Simulation summary

- Co2TiAl4 in Cm: r2SCAN meta-GGA volume per atom 13 A^3/atom
- Co$_{2}$PdPt in #11: DFT (PBEsol) mean distance between the platinum site and the 12 closest atoms 2.652 Å
- CsF$_{6}$HgV in #74: PBE+U lattice parameter a 7.770 Å, lattice parameter b 7.888 Å, c-axis lattice parameter 10.70 Å
- BaBeTe2 in R-3m: MACE-MPA-0 (machine-learned potential) lowest q = 0 optical phonon frequency ν$_{opt}$ (minus sign if imaginary) -159.2 cm⁻¹
- Ge$_{2}$O$_{6}$TiZr in #25, P = 12 GPa: DFT (PBEsol) longest Ti–X distance (X = first-shell neighbor) 1.719 Å, volume change -9.484 %
- orthorhombic ordered Al0.5In1.5SbBi in Fmm2, No. 42, -2% uniaxial strain along [010]: DFT (PBE) longest Al–X distance (X = first-shell neighbor) 2.953 Å, mean lateral strain ε$_{lat}$ 0.957 %
- Ti2RhAl in P4/mmm: LAK (remark: doubtful: it includes the strain energy of another functional's geometry) formation energy from the elements -0.5 eV atom⁻¹
- MgN$_{2}$ in #139: PET-OMAD-S (machine-learned potential) volume per atom 10 A^3/atom